Task: estimate the r²SCAN with half a core hole result for an O atom (neighbours In at 2.07 Å (which has 5 O), In at 2.09 Å (6 O), In at 2.12 Å (6 O)) in amorphous oxide with a metal composition of In:Ga:Zn = 1:2:1 (pristine structure from quench run 6, 1 eV line broadening, absolute energy scale set by the measured peak of ZnO) (remark: such values missed their lab check; a learned potential made the glass).
Answer: onset of the O K-edge absorption (where the cross-section reaches 0.25 Mb) 531.37 eV, centroid of the O K-edge absorption (over 528 to 548 eV) 538.51 eV, peak energy of the O K-edge absorption (1st of 2 peaks) 533.3 eV and peak energy of the O K-edge absorption (2nd of 2 peaks) 539.8 eV

Q: What does r²SCAN with half a core hole give for an O atom (neighbours Ga at 1.79 Å (which has 4 O), Zn at 2.02 Å (4 O), In at 2.10 Å (6 O)) in low-density a-InGaZnO4 model with ρ = 5.53 g·cm⁻³ (pristine structure from quench run 8, 1 eV line broadening, absolute energy scale set by the measured peak of ZnO) (remark: such values missed their lab check; a learned potential made the glass)?
A: The onset of the O K-edge absorption (where the cross-section reaches 0.25 Mb) is 532.28 eV, the centroid of the O K-edge absorption (over 528 to 548 eV) is 538.86 eV, the peak energy of the O K-edge absorption (1st of 3 peaks) is 534.4 eV, the peak energy of the O K-edge absorption (2nd of 3 peaks) is 538.9 eV and the peak energy of the O K-edge absorption (3rd of 3 peaks) is 545.3 eV.

Q: What does r²SCAN with half a core hole give for an O atom (neighbours Zn at 2.12 Å (which has 4 O), In at 2.15 Å (5 O), In at 2.15 Å (6 O), In at 2.18 Å (5 O)) in amorphous oxide with a metal composition of In:Ga:Zn = 10:1:1 (pristine structure from quench run 7, 1 eV line broadening, absolute energy scale set by the measured peak of ZnO) (remark: such values missed their lab check; a learned potential made the glass)?
A: The onset of the O K-edge absorption (where the cross-section reaches 0.25 Mb) is 531.52 eV, the centroid of the O K-edge absorption (over 528 to 548 eV) is 538.41 eV, the peak energy of the O K-edge absorption (1st of 3 peaks) is 533.4 eV, the peak energy of the O K-edge absorption (2nd of 3 peaks) is 538.1 eV and the peak energy of the O K-edge absorption (3rd of 3 peaks) is 546.0 eV.

Task: estimate the r²SCAN with a full core hole result for an O atom (neighbours In at 2.08 Å (which has 5 O), In at 2.17 Å (5 O), In at 2.18 Å (5 O), In at 2.32 Å (6 O)) in amorphous oxide with a metal composition of In:Ga:Zn = 5:1:6 (pristine structure from quench run 6, 1 eV line broadening, absolute energy scale set by the measured peak of ZnO) (remark: such values missed their lab check; a learned potential made the glass).
Answer: onset of the O K-edge absorption (where the cross-section reaches 0.25 Mb) 531.37 eV, centroid of the O K-edge absorption (over 528 to 548 eV) 538.56 eV, peak energy of the O K-edge absorption (1st of 4 peaks) 532.6 eV, peak energy of the O K-edge absorption (2nd of 4 peaks) 534.5 eV, peak energy of the O K-edge absorption (3rd of 4 peaks) 540.7 eV and peak energy of the O K-edge absorption (4th of 4 peaks) 545.9 eV